[r2SCAN+rVV10] C18H10Cl2CuN4 [P-1]: average Bader charge of Cu = 1.04 e, average Bader charge of C = 0.24 e, average Bader charge of N = -1.29 e, average Bader charge of H = 0.10 e, average Bader charge of Cl = -0.64 e
[r2SCAN+rVV10] K2Na(CO3)(HCO3)·2H2O [Pnma]: average Bader charge of K = 0.88 e, average Bader charge of Na = 0.90 e, average Bader charge of H = 0.62 e, average Bader charge of C = 2.34 e, average Bader charge of O = -1.31 e